DFT results

According to r2SCAN, V7Sn (space group I4/mmm, #139) has a DOS near EF (about ±0.4 eV) of 1.098 states/eV per atom. At the LDA level, PtTe (space group R-3m) shows a DOS near EF (about ±0.4 eV) of 0.463 states/eV per atom. At the r²SCAN+SOC level, a Ca-for-Sr substitution (site 1 of 2) in LiSr3Ru2O9 (space group P-3, #147) (1 in 9) shows a DOS near EF (about ±0.4 eV) of 0.573 states/eV per atom. At the r2SCAN level, SrCaPd2Ga4Si2 (space group C2, #5) shows a DOS near EF (about ±0.4 eV) of 0.299 states/eV per atom, a polycrystalline shear modulus in the Voigt-Reuss-Hill approximation of 38.69 GPa, a Young's modulus E in the Hill approximation of 100.7 GPa, a ΔE_mix vs. Imm2 CaPdGa2Si and Imm2 SrPdGa2Si of 3.938 meV/atom, a Poisson's ratio (Voigt–Reuss–Hill average) of 0.302 and a polycrystalline longitudinal sound velocity of 4.776 km s⁻¹. At the LDA level, a neutral Zn-on-Sn antisite defect in ScZnSn (space group Pnma, #62) (24-atom cell) shows a DOS near EF (about ±0.4 eV) of 0.559 states/eV per atom. According to rVV10, a Se-for-S substitution in HfSnS2Te2 (space group P-3m1, #164) (1 in 8) has a DOS near EF (about ±0.4 eV) of 0.246 states/eV per atom. At the r²SCAN-L level, Ca2Pt2SiGe5 (space group Amm2, #38) shows a DOS near EF (about ±0.4 eV) of 0.320 states/eV per atom. At the r2SCAN level, Ga substituting for Al in Ru2IrCuAl4 (space group P4/mmm) (1 in 16) shows a DOS near EF (about ±0.4 eV) of 0.296 states/eV per atom. At the r²SCAN+SOC level, RhNi (space group I4_1/amd, #141) shows a DOS near EF (about ±0.4 eV) of 1.558 states/eV per atom. At the PBEsol level, a neutral Pt-on-Ti antisite defect (site 1 of 2) in Ti3NbPt12 (space group P4/mmm, #123) (32-atom cell) shows a DOS near EF (about ±0.4 eV) of 0.625 states/eV per atom. At the HISS level, a neutral H interstitial defect in Sc3Si5 (space group P31m, #157) (24-atom cell) shows a DOS near EF (about ±0.4 eV) of 0.219 states/eV per atom. At the PBEsol level, a neutral C interstitial defect in K3HfTa2O9 (space group P-3m1, #164) (45-atom cell) (remark: doubtful: the average over energy may be far from the value at the Fermi level itself, and can even change the other way) shows a DOS near EF (about ±0.4 eV) of 0.061 states/eV per atom. According to r²SCAN+rVV10, a neutral C interstitial defect in HfPt2Ag (space group P4/mmm, #123) (32-atom cell) has a DOS near EF (about ±0.4 eV) of 0.268 states/eV per atom. According to LDA, Hf3ZrS4Te4 (space group Pm) has a DOS near EF (about ±0.4 eV) of 0.208 states/eV per atom. At the LDA level, a Cd-for-Zn substitution (next to 3 Hf, 8 Ni and 3 Zn) in HfNi3Zn2 (space group P-3m1, #164) (1 in 12) shows a DOS near EF (about ±0.4 eV) of 0.597 states/eV per atom. At the HISS level, a Fe-for-Co substitution (site 4 of 4) in CoCu (space group P3m1, #156) (6.25% Fe) (remark: doubtful: the run may have ended in a false, metastable or unconverged electronic or spin state) shows a DOS near EF (about ±0.4 eV) of 0.230 states/eV per atom, a spin polarisation near the Fermi level of -3.52 %, a net spin magnetization integrated over the cell of 30.62 Bohr magnetons and a largest atomic spin magnetic moment of 3.372 Bohr magnetons. At the r²SCAN+SOC level, a neutral native N interstitial in TaWMo2N4 (space group C2, #5) (24-atom cell) shows a DOS near EF (about ±0.4 eV) of 0.378 states/eV per atom. At the HISS level, an Au-for-Ni substitution in WNi4 (space group C2/m, #12) (1 in 24) shows a DOS near EF (about ±0.4 eV) of 0.438 states/eV per atom. According to v2-sregTM, a Pd-for-Pt substitution in Ru4Pt (space group P6_3/mmc, #194) (12.5% Pd) has a DOS near EF (about ±0.4 eV) of 0.954 states/eV per atom. At the r²SCAN+SOC level, RuPb8 (space group P-62m, #189) shows a DOS near EF (about ±0.4 eV) of 0.535 states/eV per atom. At the HISS level, CaY6Se8 (space group Fm-3m, #225) (remark: doubtful) shows a DOS near EF (about ±0.4 eV) of 0.358 states/eV per atom. At the HSE06 level, Zr3RuLi2 (space group P4/mmm) shows a DOS near EF (about ±0.4 eV) of 0.760 states/eV per atom. According to PBEsol, a F-for-C substitution (site 3 of 3) in Ta4Cr3C7 (space group R3, #146) (14.3% F) has a DOS near EF (about ±0.4 eV) of 0.544 states/eV per atom, a net spin magnetization integrated over the cell of 0.000 Bohr magnetons, a largest atomic spin magnetic moment of 0.000 Bohr magnetons and a spin polarisation near the Fermi level of 20.21 %. At the LDA level, a Sn-for-Al substitution in CaNbIr2Al (space group I-4m2, #119) (1 in 5) shows a DOS near EF (about ±0.4 eV) of 0.749 states/eV per atom.